Measurements on PbS (phase not stated) find a zone-centre LO phonon of 212 cm⁻¹ (4.2 K, tunnel diode conductance).
Task: estimate the r2SCAN and r2SCAN+rVV10 result for PbS [I4/mmm].
Answer: largest ω_LO among the polar modes 269 cm^-1

Q: What does r2SCAN give for GeSi2O6 [C2/c]?
A: The largest ω_LO among the polar modes is 1216 cm^-1.

Task: estimate the r2SCAN+U and HSE06 result for cesium ferrate(VI) [Pnma].
Answer: largest ω_LO among the polar modes 892 cm^-1

Q: What does r2SCAN and HSE06 give for GdMoO4F [P21/c]?
A: The largest ω_LO among the polar modes is 993 cm^-1.

Q: What does r2SCAN give for Ca3MoO6 [P21/c]?
A: The largest ω_LO among the polar modes is 750 cm^-1.

Task: estimate the r2SCAN result for Ba2B2O5 [P21/c].
Answer: largest ω_LO among the polar modes 1471 cm^-1

Q: What does r2SCAN+U and HSE06 give for La2ScTiO6 [P21/c]?
A: The largest ω_LO among the polar modes is 676 cm^-1.

Q: What does r2SCAN give for Sr2ScNbO6 [C2/m]?
A: The largest ω_LO among the polar modes is 754 cm^-1.

Q: What does r2SCAN and r2SCAN+rVV10 give for Sr2MgSbAs [Cmc21]?
A: The largest ω_LO among the polar modes is 280 cm^-1.

Q: What does r2SCAN and r2SCAN+rVV10 give for cesium diiodobromide [Pnma]?
A: The largest ω_LO among the polar modes is 178 cm^-1.

Task: estimate the r2SCAN result for scheelite-type barium tungsten oxide.
Answer: largest ω_LO among the polar modes 901 cm^-1

Q: What does r2SCAN+U and HSE06 give for LiMoO2 [R-3m]?
A: The largest ω_LO among the polar modes is 651 cm^-1.

Q: What does r2SCAN give for Nd3CuSiS7 [P63]?
A: The largest ω_LO among the polar modes is 567 cm^-1.

Q: What does r2SCAN give for BiAlTeO6 [P312]?
A: The largest ω_LO among the polar modes is 756 cm^-1.

Task: estimate the r2SCAN result for Al8SiO14 [Pmc21].
Answer: largest ω_LO among the polar modes 1084 cm^-1

Q: What does r2SCAN give for Ag5(PO4)Te [P4/nmm]?
A: The largest ω_LO among the polar modes is 1017 cm^-1.

Q: What does r2SCAN give for Ba2Ca(BO3)2 [C2/m]?
A: The largest ω_LO among the polar modes is 1332 cm^-1.

Q: What does r2SCAN and r2SCAN+rVV10 give for caesium antimony bromide [P-3m1]?
A: The largest ω_LO among the polar modes is 206 cm^-1.

Task: estimate the r2SCAN result for Bi2Te2O5(TeO3)2 [P21/c].
Answer: largest ω_LO among the polar modes 771 cm^-1

Task: estimate the r2SCAN result for K2Se2O7 [C2/c].
Answer: largest ω_LO among the polar modes 992 cm^-1

Task: estimate the r2SCAN result for orthorhombic Y2TiO5 [Pnma].
Answer: largest ω_LO among the polar modes 884 cm^-1

Task: estimate the r2SCAN+U and HSE06 result for La2ScVO6 [P21/c].
Answer: largest ω_LO among the polar modes 689 cm^-1

Task: estimate the r2SCAN result for RbSr(CO3)F [P-6m2].
Answer: largest ω_LO among the polar modes 1521 cm^-1

Task: estimate the r2SCAN+U and HSE06 result for MgFe3Cr8O16 [P-4m2].
Answer: largest ω_LO among the polar modes 718 cm^-1

Task: estimate the r2SCAN result for YAs3O9 [Cc].
Answer: largest ω_LO among the polar modes 1022 cm^-1

Q: What does r2SCAN and HSE06 give for AgCuF3 [C2/c]?
A: The largest ω_LO among the polar modes is 562 cm^-1.

Q: What does r2SCAN and r2SCAN+rVV10 give for HgZnSe2 [Cm]?
A: The largest ω_LO among the polar modes is 233 cm^-1.

Q: What does r2SCAN give for BaAgSF [P4/nmm]?
A: The largest ω_LO among the polar modes is 353 cm^-1.

Q: What does r2SCAN give for YAl3N4 [Cm]?
A: The largest ω_LO among the polar modes is 837 cm^-1.

Q: What does r2SCAN give for InAlO3 [Pnma]?
A: The largest ω_LO among the polar modes is 759 cm^-1.

Task: estimate the r2SCAN result for olivine lithium magnesium orthophosphate.
Answer: largest ω_LO among the polar modes 1191 cm^-1

Q: What does r2SCAN give for MgScGaO4 [Imma]?
A: The largest ω_LO among the polar modes is 742 cm^-1.